We ran r2SCAN+rVV10 on bis(ethylcyclopentadienyl)ruthenium adsorbed on a full inhibitor layer of acetylacetone (enol) (bound by Hacac → C5H7O2* + ½ H2; 2.7 per nm²), less one molecule per cell, on bare Cu(111) (1.48 nm² cell) (remark: the inhibitors move aside, over an unknown barrier) and found that its minimum H(molecule)–Cu(surface) distance is 2.82 Å, its z-position of the precursor Ru relative to the top heavy atom of the undisturbed layer is 0.9 Å and its sum of the Bader net atomic charges over the adsorbed molecule is -0.06 e.